We ran HSE06 hybrid DFT on rhombohedral GaMoSeTe2 [R3m] and found that its calculated minimum direct band gap is 1.24 eV and its calculated band-gap energy (incl. SOC) is 0.96 eV.
When Tl2Zn3Mo6O16 [R-3m] is calculated with HSE06 hybrid DFT, the calculated minimum direct band gap is 2.54 eV and the calculated band-gap energy (incl. SOC) is 2.43 eV.
We ran HSE06 hybrid DFT on triclinic Cl2F3HOSn2 [P1] and found that its calculated minimum direct band gap is 4.37 eV.
We ran HSE06 hybrid DFT on monoclinic Th3HfO8 (thorium hafnium oxide) [P2_1/c] and found that its calculated minimum direct band gap is 6.20 eV and its calculated band-gap energy (incl. SOC) is 6.06 eV.
When tetragonal Pb3SnTe4 (lead tin telluride) [P4/mmm] is calculated with HSE06 hybrid DFT, the calculated minimum direct band gap is 0.65 eV and the calculated band-gap energy (incl. SOC) is 0.00 eV.
When monoclinic Y2HfS5 (yttrium hafnium sulfide) [C2/m] is calculated with HSE06 hybrid DFT, the calculated minimum direct band gap is 2.58 eV, the calculated band-gap energy (incl. SOC) is 2.36 eV, the ρ is 4.13 g/cm3 and the energy relative to the most stable decomposition products is 43 meV/atom.
When hexagonal MgSe (magnesium selenide) [P6_3/mmc] is calculated with HSE06 hybrid DFT, the calculated minimum direct band gap is 2.93 eV. Experimentally, MgSe (zinc blende, F-43m) has a band gap of 4.05 eV (300 K).
We ran HSE06 hybrid DFT on Sc4O3N2 [Cmcm] and found that its calculated minimum direct band gap is 2.62 eV.
We ran HSE06 hybrid DFT on triclinic (H3O)8NiSn3Cl24·32H2O [P-1] and found that its calculated minimum direct band gap is 1.62 eV and its calculated band-gap energy (incl. SOC) is 1.60 eV.
When trigonal BiI3LaSb [P3] is calculated with HSE06 hybrid DFT, the calculated minimum direct band gap is 1.45 eV and the calculated band-gap energy (incl. SOC) is 0.48 eV.
We ran HSE06 hybrid DFT on rhombohedral Sr3Rh2O9 (strontium rhodium oxide) [R-3c] and found that its calculated minimum direct band gap is 2.10 eV.
When K2SrBr4 [Pbam] is calculated with HSE06 hybrid DFT, the calculated minimum direct band gap is 5.52 eV.
We ran HSE06 hybrid DFT on monoclinic O6Si2Ti [C2/c] and found that its calculated minimum direct band gap is 5.26 eV.
When orthorhombic Mg2HgAs2 (magnesium mercury arsenide) [Ibca] is calculated with HSE06 hybrid DFT, the calculated minimum direct band gap is 0.83 eV and the calculated band-gap energy (incl. SOC) is 0.56 eV.
We ran HSE06 hybrid DFT on triclinic O11S4 [P1] and found that its calculated minimum direct band gap is 4.47 eV.
We ran r2SCAN meta-GGA on orthorhombic PbO2 (lead oxide) [Pnma] and found that its calculated minimum direct band gap is 0.26 eV.